{"compound": "PdCuSe₄", "space_group": "C2/m", "method": "DFT-r2SCAN", "states at the Fermi level per eV per atom of its element (Cu 3d)": 0.21, "states at the Fermi level per eV per atom of its element (Pd 4d)": 0.22, "states at the Fermi level per eV per atom of its element (Se 4p)": 0.41}
{"compound": "Sc₃YLa₃Se₈", "space_group": "R3̄m", "method": "r2SCAN+rVV10", "states at the Fermi level per eV per atom of its element (La 5d)": 0.65, "states at the Fermi level per eV per atom of its element (La 4f)": 0.17, "states at the Fermi level per eV per atom of its element (Y 4d)": 0.69, "states at the Fermi level per eV per atom of its element (Sc 3d)": 0.81, "states at the Fermi level per eV per atom of its element (Se 4p)": 0.058}
{"compound": "Cr₅FrTe₈", "space_group": "C2/m", "method": "r2SCAN+rVV10", "states at the Fermi level per eV per atom of its element (Cr 3d)": 0.20, "states at the Fermi level per eV per atom of its element (Te 5s)": 0.010, "states at the Fermi level per eV per atom of its element (Te 5p)": 0.21}
{"compound": "In₃MgLa₅", "space_group": "P6₃/mcm", "method": "DFT-r2SCAN", "states at the Fermi level per eV per atom of its element (La 5d)": 0.91, "states at the Fermi level per eV per atom of its element (La 4f)": 0.091, "states at the Fermi level per eV per atom of its element (In 5s)": 0.017, "states at the Fermi level per eV per atom of its element (In 5p)": 0.35}
{"compound": "Zn13Ga3", "space_group": "Amm2", "method": "DFT-r2SCAN", "states at the Fermi level per eV per atom of its element (Zn 3d)": 0.006, "states at the Fermi level per eV per atom of its element (Ga 4s)": 0.036, "states at the Fermi level per eV per atom of its element (Ga 4p)": 0.38}
{"compound": "Sc5Ge3", "space_group": "I4/mcm", "method": "DFT-r2SCAN", "states at the Fermi level per eV per atom of its element (Sc 3d)": 0.95, "states at the Fermi level per eV per atom of its element (Ge 4s)": 0.006, "states at the Fermi level per eV per atom of its element (Ge 4p)": 0.10}
{"compound": "Hf4Co", "space_group": "I4/m", "method": "DFT-r2SCAN", "states at the Fermi level per eV per atom of its element (Hf 5d)": 0.98, "states at the Fermi level per eV per atom of its element (Co 3d)": 0.34}
{"compound": "NiCaAsH₂", "space_group": "P6₃/mmc", "method": "DFT-r2SCAN", "states at the Fermi level per eV per atom of its element (Ca 3d)": 0.13, "states at the Fermi level per eV per atom of its element (Ni 3d)": 0.37, "states at the Fermi level per eV per atom of its element (As 4s)": 0.015, "states at the Fermi level per eV per atom of its element (As 4p)": 0.39, "states at the Fermi level per eV per atom of its element (H 1s)": 0.033}
{"compound": "SnNi₆Ge", "space_group": "P4/mmm", "method": "DFT-r2SCAN", "states at the Fermi level per eV per atom of its element (Ni 3d)": 0.62, "states at the Fermi level per eV per atom of its element (Sn 5s)": 0.009, "states at the Fermi level per eV per atom of its element (Sn 5p)": 0.061, "states at the Fermi level per eV per atom of its element (Ge 4s)": 0.001, "states at the Fermi level per eV per atom of its element (Ge 4p)": 0.060}
{"compound": "Ca2Ag", "space_group": "C2/m", "method": "DFT-r2SCAN", "states at the Fermi level per eV per atom of its element (Ca 3d)": 0.56, "states at the Fermi level per eV per atom of its element (Ag 4d)": 0.023}
{"compound": "IrNi₉Ta₂", "space_group": "P1̄", "method": "DFT-r2SCAN", "states at the Fermi level per eV per atom of its element (Ta 5d)": 0.47, "states at the Fermi level per eV per atom of its element (Ni 3d)": 0.76, "states at the Fermi level per eV per atom of its element (Ir 5d)": 0.92}
{"compound": "Sc₂CSe", "space_group": "P6₃/mmc", "method": "DFT-r2SCAN", "states at the Fermi level per eV per atom of its element (Sc 3d)": 0.068, "states at the Fermi level per eV per atom of its element (C 2p)": 0.023, "states at the Fermi level per eV per atom of its element (Se 4p)": 0.038}
{"compound": "Sn₇Ga₂Ba₃", "space_group": "P2/m", "method": "DFT-r2SCAN", "states at the Fermi level per eV per atom of its element (Ba 5d)": 0.39, "states at the Fermi level per eV per atom of its element (Ga 4s)": 0.12, "states at the Fermi level per eV per atom of its element (Ga 4p)": 0.14, "states at the Fermi level per eV per atom of its element (Sn 5s)": 0.086, "states at the Fermi level per eV per atom of its element (Sn 5p)": 0.41}
{"compound": "La2Cu4Al5", "space_group": "Fmmm", "method": "DFT-r2SCAN", "states at the Fermi level per eV per atom of its element (La 5d)": 0.63, "states at the Fermi level per eV per atom of its element (La 4f)": 0.065, "states at the Fermi level per eV per atom of its element (Cu 3d)": 0.081, "states at the Fermi level per eV per atom of its element (Al 3p)": 0.30}
{"compound": "Mg₅Ca₄Sr", "space_group": "P4/mmm", "method": "DFT-r2SCAN", "states at the Fermi level per eV per atom of its element (Sr 4d)": 1.06, "states at the Fermi level per eV per atom of its element (Ca 3d)": 0.84}
{"compound": "Mg2SbS", "space_group": "R-3m", "method": "DFT-r2SCAN", "states at the Fermi level per eV per atom of its element (Sb 5s)": 0.013, "states at the Fermi level per eV per atom of its element (Sb 5p)": 0.84, "states at the Fermi level per eV per atom of its element (S 3p)": 0.010}